{"formula": "B-Ta2O5", "case": "boron in an interstitial position (B_i)", "xc": "r2SCAN with HSE06 band edges + a polaron self-interaction correction", "remark": "a lower state may be missing; such peaks were too low in GaN", "photoluminescence peak energy for radiative recombination of a valence-band hole with the defect in charge state +2 [eV]": 3.14}
{"formula": "amorphous HfO2 surface with an OH density of 6.7 nm⁻²", "case": "reaction O-H* + Hf(MeCp)2Me(OMe) → O-Hf(MeCp)2(OMe)* + CH4 (Hf(MeCp)2Me(OMe) = methoxo(methyl)bis(methylcyclopentadienyl)hafnium) at a full inhibitor layer of bis(dimethylamino)dimethylsilane (bound by SiMe2(NMe2)2 + H* → SiC4H12N* + C2H7N; 1.7 per nm²), supercell area 1.19 nm², p_gas = 10 Pa", "xc": "transition-state theory on ωB97M-V//r2SCAN+rVV10", "remark": "not checked against measurements; a surface atom is drawn up, over an unknown barrier; an unconfirmed saddle; one patch of a glass that a learned potential made; with estimated vibrations", "common logarithm of the forward reaction rate coefficient (per second, from the adsorbed state) at 250 °C": -10.6}
{"formula": "N interstitial at the coincidence-site-lattice interface between RuAl(110) and Ta-terminated TaN(0001) with the WC structure", "case": "1 solute per 1.51 nm², 6:10 surface unit cell match, twist angle 24.7°, TaN strain 1.6% and -0.5%", "xc": "RPBE", "remark": "the same calculation in r2SCAN missed its lab check; an idealized interface, with no sites tried inside the TaN; the conductor would break within itself first", "change in ideal work of separation per segregant atom, Rice-Wang thermodynamic model, segregant on the RuAl fracture surface (negative if embrittling) [eV]": -0.08}
{"formula": "HCl(a) → Cl(a) + H(a) on the Rh(111) surface predosed with nitrogen to a coverage of 6.0 atoms/nm²", "case": "1.01 nm² surface supercell", "xc": "optB88-vdW//rev-vdW-DF2", "remark": "the same calculation in rev-vdW-DF2 missed its lab check on clean surfaces' barriers; the layer has a lower arrangement that the search missed; the layer rearranges into a lower form than its reference; the clean surface's value is doubtful", "ΔE_TS relative to the clean surface (gas-phase reference for both) [eV]": -0.12}